## VCr (Pm-3m)
r²SCAN results
remark: doubtful
alloy formation energy referenced to the Im-3m phases of vanadium and chromium: -83.72 meV atom⁻¹

## CrV3 (No. 225)
GGA-PBEsol results
remark: doubtful
alloy formation energy referenced to the Im-3m phases of vanadium and chromium: -35.15 meV atom⁻¹

## Cr3V (No. 225)
MACE-MPA-0 (machine-learned potential) results
alloy formation energy referenced to the Im-3m phases of vanadium and chromium: -49.90 meV atom⁻¹